Calculated properties

We ran PET-OMat-S (machine-learned potential) on In5PAs2Sb2 in Imm2 and found that its lowest zone-center optical phonon frequency (negative if imaginary) is 38.21 1/cm, its mean phonon thermal conductivity κph at a temperature of 300 K is 8.977 W/m·K and its mean phonon thermal conductivity κph at room temperature, excluding phonon-isotope scattering is 8.997 W/m·K.